Q: What does vdW-DF-cx give for a substitutional Ti impurity at the W site in D019 WCo$_3$ (1/6 substitution)?
A: The DOS within ~0.4 eV of E$_F$ is 0.923 states/eV per atom, the spin polarization near E$_F$ is -1.44 %, the net magnetic moment of the simulation cell (spin only) is 1.183 μB and the highest spin magnetic moment among all atomic sites is 0.080 μB.